DFT results

[r2SCAN ΔSCF on r2SCAN+rVV10 geometries] hydroxylated cubic bixbyite In₂O₃(111) (3.4 bridging OH/nm²), surface In atom (bonded to 5 O, and to N of the adsorbate; 1.6 Å below the adsorbate-free surface's top heavy atom) beside the adsorbed product of the step O-H* + ZrCp(NMe2)3 → O-Zr(C5H5)(NMe2)2* + HNMe2, surface concentration Γ = 0.56 nm⁻² (remark: its lab check passed, but had no case like this; the product may have lower forms): In 3d5/2 CLS relative to the substrate component = 0.21 eV, initial-state contribution to the In 3d5/2 core-level shift relative to the substrate peak = 0.26 eV, ΔBE_final(In 3d5/2) vs. substrate peak = -0.05 eV